Simulation summary

When orthorhombic CuScZrS₄ in Imma, orthorhombic is calculated with DFT-r2SCAN, the 3d-projected electron count per Cu site in the occupied bands is 9.7, the occupied Cu 3d band center relative to the valence band maximum is -1.61 eV, the 3d-projected electron count per Sc site in the occupied bands is 1.6, the 4d-projected electron count per Zr site in the occupied bands is 2.6, the 3p-projected electron count per S site in the occupied bands is 4.8 and the occupied S 3p band center relative to the valence band maximum is -3.28 eV.